DFT results

| Crystal | System | Functional | Remark | Smallest distance between an oxygen atom and any molybdenum atom [Å] | Mean Bader charge QB per O impurity atom [e] | Mean Voronoi volume of the oxygen solutes [Å^3] |
|---|---|---|---|---|---|---|
| O at the asymmetric 61.9° grain boundary (1 -5 5)/(-7 -1 1) (Σ17) in bcc Mo | lowest-energy decoration found, 2.82 solute atoms per nm² | r2SCAN | the solute changed the boundary's structure; a lower structure may exist | 2.00 | -1.20 | 11.8 |